Computed values

Within r2SCAN, As substituting for Si at the coincidence interface of C54 TiSi2(001) with N-terminated TiN(111) (substituting on the most compressed Si site, one solute atom per 1.38 nm², matched at 7:19 surface cells, rotated by 4.2°, TiN strained by -3.1% and -3.6%, with a the shortest axis and c the longest) (remark: not checked against measurements; an idealized interface, with no sites tried inside the TiN) is found to have a segregation energy from a substitutional site in bulk TiSi2 (negative if bound) of 1.23 eV.